DFT results

| crystal | space group | case | method | remark | result |
|---|---|---|---|---|---|
| LiCo₂P₂ | #139 | - | DFT-r2SCAN | - | calculated band gap 0.0 eV |
| Cu2SnCl6 | R3 | -3% biaxial strain in the (0001) plane | r2SCAN+D3(BJ) | - | lowest optical phonon at the zone centre (negative if imaginary) 64.88 cm⁻¹ |
| Cu₂HgTiS₄ | #121 | - | PET-MAD-S 1.6 (machine-learned potential) | - | lowest optical phonon at the zone centre (negative if imaginary) 42.06 cm⁻¹ |
| RbNa₂AgSO | #31 | - | r2SCAN+D3(BJ) | doubtful: it includes the strain energy of another functional's geometry | energy of formation -1.1 eV per atom |
| ScZrTaO6 | P42nm | -1.2% biaxial strain in the (001) plane | DFT-r2SCAN | - | volume 12 Å³ per atom |
| RuIrGa₂ | #123 | - | DFT-r2SCAN | - | bulk modulus 240 GPa |
| MgCdSSe | #156 | under 8 GPa pressure | DFT-HSE06 | - | calculated band gap 2.7 eV |
| VPd₂Cu | #123 | - | PET-OMAD-S (machine-learned potential) | - | elastic constant C44 113.0 GPa; Poisson's ratio (Hill average) 0.321; longitudinal speed of sound in a polycrystal 5.336 km/s; transverse speed of sound in a polycrystal 2.737 km/s; elastic Debye temperature 385.1 K |